Calculated properties

1. tetragonal Ti₃NbN₄(100) slab [I4/mmm, No. 139], 6.4 Å film: optB88-vdW vacuum work function 3.20 eV
2. NaLiGaH₂, (110)-oriented film, about 8 Å thick (on the ordered crystal's own axes), with K for the outermost Na: rev-vdW-DF2 vacuum work function 1.78 eV